ordered Sn0.5Si3.5Ge3C (Imm2) by HSE06 => mean density of states in a window of roughly ±0.4 eV centred on E_F 0.119 states/eV per atom
NbW3Mo6 (P21/m) by r2SCAN+SOC => mean density of states in a window of roughly ±0.4 eV centred on E_F 0.475 states/eV per atom
Hf2S (P63/mmc) by HSE06 => mean density of states in a window of roughly ±0.4 eV centred on E_F 0.338 states/eV per atom
Mg3Y3Ir2Al (P31m) by r2SCAN+rVV10 => mean density of states in a window of roughly ±0.4 eV centred on E_F 0.575 states/eV per atom
ordered Hf0.25Ti0.75Ge0.5Si1.5 (C2), antimony at the germanium position (Sb_Ge) (10-fold site), 1 in every 6 substituted by LDA => mean density of states in a window of roughly ±0.4 eV centred on E_F 0.343 states/eV per atom
Mo2Si3C5 (Cm), neutral interstitial hydrogen atom (H_i), 30-atom host supercell by GAM (remark: doubtful: the average over energy may be far from the value at the Fermi level itself, and can even change the other way) => mean density of states in a window of roughly ±0.4 eV centred on E_F 0.337 states/eV per atom
Co5PtAl2 (Amm2) by N12 => mean density of states in a window of roughly ±0.4 eV centred on E_F 1.280 states/eV per atom, spin polarisation near the Fermi level -60.14 %, max. atomic spin moment m_s 1.306 μB
YNi4Zn8 (C2/m), Pt substituting for Ni, 1 in 8 by r2SCAN+rVV10 => mean density of states in a window of roughly ±0.4 eV centred on E_F 0.476 states/eV per atom